[HSE06-D3(BJ)//r2SCAN+rVV10] α-cristobalite SiO2(101) with 4.9 single Si-OH groups per nm², reaction O-SiCl3* + NH3 → O-SiCl2(NH2)* + HCl (co-reactant's ligand exchange; following O-H* + SiCl4 → O-SiCl3* + HCl; the grafted Si is bonded to one O of the surface), A = 1.63 nm² per surface cell (remark: not checked against measurements; that state lies past the path's highest saddle): adsorption energy before reaction (negative if bound) = -0.72 eV
[transition-state theory on HSE06-D3(BJ)//r2SCAN+rVV10] Si(001) 2×1 surface, H-terminated away from the reaction site, with one As atom in the nearest top-layer site of the same kind not bonded to the reaction site, reaction Cl* + H* → HCl(g) (recombinative desorption) at neighbouring atoms of two dimers in one row (Si-Cl and Si-H), As without H, 2.36 nm² supercell (remark: r2SCAN+rVV10 missed its lab check on barriers; the products lie above the transition state): log10 of the rate constant in s⁻¹ at 400 °C = -7.9, log10 of the rate constant in s⁻¹ at 600 °C = -2.9, log10 of the rate constant in s⁻¹ at 800 °C = 0.3, log10 of the rate constant in s⁻¹ at 1000 °C = 2.4
[r2SCAN+rVV10] clean (010)-oriented NiSi surface (Pnma convention, b shorter than a and c), Cl atom (bonded to Si of the surface) of reacted HCl (split into Cl (on Si) and H (on Si)), areal coverage of 0.89 per square nanometer (remark: the thin slab distorts; the surface is metastable, as it has a lower form; other products may be lower): Cl–Si(surf) bond length = 2.09 angstrom, height h above the top non-H atom of the adsorbate-free slab = 2.1 angstrom
[rev-vdW-DF2] elementary step *SiH2N(C(CH3)(NCH(CH3)2))(CH(CH3)2) → *SiH2 + *iPr-amd on the Si termination of NiSi2(111), iPr-amd: N,N'-diisopropylacetamidinate: N-Si bond length in the transition state (breaking bond) = 2.63 angstrom, TS imaginary mode frequency with a frozen slab (absolute value) = 120 1/cm, q_Bader(ads) at the TS = -0.55 e, change in forward activation energy on including zero-point energy = -0.09 eV